Computed values

With DFT (r2SCAN), we obtain for Pd5Ge2 (C2/c, #15) a main component V_zz of the EFG tensor at Ge of -5.81 ×10²¹ V/m², an electric field gradient asymmetry η at the germanium nucleus of 0.47, a magnitude of e²qQ/h at the Ge site of 27.6 MHz and a maximum germanium nuclear quadrupole resonance (NQR) frequency of 4.51 MHz.
With r2SCAN+rVV10, we obtain for K8O3Br2 (C2/m) a main component V_zz of the EFG tensor at Br of -1.19 ×10²¹ V/m², an electric field gradient asymmetry η at the bromine nucleus of 0.83, a magnitude of e²qQ/h at the Br site of 8.86 MHz and a maximum bromine nuclear quadrupole resonance (NQR) frequency of 4.91 MHz.
Calculations on C26H22CuN8O12 (P-1, #2) with r2SCAN+rVV10 yield a main component V_zz of the EFG tensor at Cu of -9.38 ×10²¹ V/m², an electric field gradient asymmetry η at the copper nucleus of 0.01, a magnitude of e²qQ/h at the Cu site of 49.9 MHz and a maximum copper nuclear quadrupole resonance (NQR) frequency of 25.0 MHz.
Calculations on SnAgPd (P4/nmm, #129) with DFT (r2SCAN) yield a main component V_zz of the EFG tensor at Sn of -7.60 ×10²¹ V/m² and an electric field gradient asymmetry η at the tin nucleus of 0.00.
Calculations on ZrFeSbO6 (P312, #149) with r2SCAN+U yield a main component V_zz of the EFG tensor at Fe of 1.93 ×10²¹ V/m², an electric field gradient asymmetry η at the iron nucleus of 0.00, a main component V_zz of the EFG tensor at Zr of -1.39 ×10²¹ V/m², an electric field gradient asymmetry η at the zirconium nucleus of 0.00, a magnitude of e²qQ/h at the Zr site of 5.91 MHz and a maximum zirconium nuclear quadrupole resonance (NQR) frequency of 1.77 MHz.
With DFT (r2SCAN), we obtain for Mg7Y2 (Cmcm, #63) a main component V_zz of the EFG tensor at Y of -2.02 ×10²¹ V/m² and an electric field gradient asymmetry η at the yttrium nucleus of 0.43.
With DFT (r2SCAN), we obtain for Ga4Hf2Y (I4/mmm, #139) a main component V_zz of the EFG tensor at Y of 9.33 ×10²¹ V/m², an electric field gradient asymmetry η at the yttrium nucleus of 0.00, a main component V_zz of the EFG tensor at Hf of -15.0 ×10²¹ V/m², an electric field gradient asymmetry η at the hafnium nucleus of 0.00, a magnitude of e²qQ/h at the Hf site of 1219 MHz and a maximum hafnium nuclear quadrupole resonance (NQR) frequency of 261 MHz.
Calculations on In6BaGe2 (P4/mmm, #123) with DFT (r2SCAN) yield a main component V_zz of the EFG tensor at Ba of 5.82 ×10²¹ V/m², an electric field gradient asymmetry η at the barium nucleus of 0.00, a magnitude of e²qQ/h at the Ba site of 33.2 MHz, a maximum barium nuclear quadrupole resonance (NQR) frequency of 16.6 MHz, a main component V_zz of the EFG tensor at Ge of 5.33 ×10²¹ V/m² and an electric field gradient asymmetry η at the germanium nucleus of 0.00.
Calculations on Zn8AgCa3 (R3m, #160) with DFT (r2SCAN) yield a main component V_zz of the EFG tensor at Ag of 0.39 ×10²¹ V/m² and an electric field gradient asymmetry η at the silver nucleus of 0.00.
With r2SCAN+rVV10, we obtain for Ca3PI3 (I4132, #214) a main component V_zz of the EFG tensor at I of 8.95 ×10²¹ V/m², an electric field gradient asymmetry η at the iodine nucleus of 0.47, a magnitude of e²qQ/h at the I site of 149 MHz and a maximum iodine nuclear quadrupole resonance (NQR) frequency of 43.0 MHz.
Calculations on Al2IrSr (Cmcm, #63) with DFT (r2SCAN) yield a main component V_zz of the EFG tensor at Sr of -9.70 ×10²¹ V/m², an electric field gradient asymmetry η at the strontium nucleus of 0.61, a magnitude of e²qQ/h at the Sr site of 71.5 MHz, a maximum strontium nuclear quadrupole resonance (NQR) frequency of 11.6 MHz, a main component V_zz of the EFG tensor at Al of 4.07 ×10²¹ V/m² and an electric field gradient asymmetry η at the aluminum nucleus of 0.01.
With DFT (r2SCAN), we obtain for NpAc2LaO8 (P2/m, #10) a main component V_zz of the EFG tensor at Np of 64.3 ×10²¹ V/m² and an electric field gradient asymmetry η at the neptunium nucleus of 0.36.